DFT results

low-cristobalite SiO2(101) carrying 4.9 surface-bound Cl per nm², reaction Cl* + Hf(NEtMe)4 → NEtMe* + HfCl(NEtMe)3 (Hf(NEtMe)4 = tetrakis(ethylmethylamido)hafnium), 1.63 nm² cell, gas at 10 Pa | transition-state theory on ωB97M-V//r²SCAN+rVV10 (remark: r2SCAN+rVV10 missed its lab check on sticking probabilities; a lower path may exist) | log10 of the net rate per site in s⁻¹, ignoring competing reactions (150 °C): -6.4 | log10 of the net rate per site in s⁻¹, ignoring competing reactions (250 °C): -6.1 | log10 of the net rate per site in s⁻¹, ignoring competing reactions (350 °C): -5.8 | log10 of the net rate per site in s⁻¹, ignoring competing reactions (450 °C): -5.6
amorphous HfO2 with 6.7 OH per nm², reaction HfCl4 → HfCl3* + Cl* at a full inhibitor layer of 1,3-dimethylimidazol-2-ylidene (bound by IMe + H* → C5H9N2*; 0.8 per nm²), 1.19 nm² cell, gas at 10 Pa | transition-state theory on rev-vdW-DF2//r²SCAN+rVV10 (remark: not checked against measurements; from a constrained structure, not a true saddle; in the adsorbed product the ligand only bridges to the surface; no saddle was found; one patch of a glass that a learned potential made; the product can fall back, so it assumes a further step that takes 1 s; with estimated vibrations) | log10 of the net rate per site in s⁻¹, ignoring competing reactions (150 °C): -4.1 | log10 of the net rate per site in s⁻¹, ignoring competing reactions (250 °C): -3.2 | log10 of the net rate per site in s⁻¹, ignoring competing reactions (350 °C): -2.5
TiN(111), with a full layer of O in the places of the next N, and H on one O in three, carrying the product of O-H* + MoF6 → O-MoF5* + HF, reaction MoF5* + H2 → MoHF4* + HF, 0.93 nm² cell, gas at 10 Pa | transition-state theory on optB88-vdW//r²SCAN+rVV10 (remark: not checked against measurements) | log10 of the net rate per site in s⁻¹, ignoring competing reactions (150 °C): -16.0 | log10 of the net rate per site in s⁻¹, ignoring competing reactions (250 °C): -12.6 | log10 of the net rate per site in s⁻¹, ignoring competing reactions (350 °C): -10.2 | log10 of the net rate per site in s⁻¹, ignoring competing reactions (450 °C): -8.5
clean (111) facet of Cu, reaction [C4H9S]* + Ru(chd)(CO)3 → [C4H9S]Ru(chd)(CO)2* + CO (Ru(chd)(CO)3 = tricarbonyl(1,3-cyclohexadiene)ruthenium) at a full inhibitor layer of butanethiol (bound by BuSH → C4H9S* + ½ H2; 6.1 per nm²), less one molecule per cell,, 1.48 nm² cell, gas at 10 Pa | transition-state theory on r²SCAN+rVV10 (remark: not checked against measurements; from a constrained structure, not a true saddle; the final products' energy is unknown; with estimated vibrations) | log10 of the net rate per site in s⁻¹, ignoring competing reactions (150 °C): -32.5 | log10 of the net rate per site in s⁻¹, ignoring competing reactions (250 °C): -26.6 | log10 of the net rate per site in s⁻¹, ignoring competing reactions (350 °C): -22.6